{"compound": "Cs₂SnO₂", "space_group": "P1̄, #2", "method": "r²SCAN+rVV10", "total magnetic moment per atom [Bohr magnetons per atom]": 0.00}